Simulation summary

Ca₃Pd₂Ag₇ (R3̄m, No. 166), Pd-site Co, with 25% cobalt by GGA-PBEsol -> electronic density of states near the Fermi level (within about 0.4 eV) 0.546 states/eV per atom, spin polarization P close to the Fermi level -23.76 %, total magnetization of the cell 1.421 μB, largest atomic spin magnetic moment 1.575 μB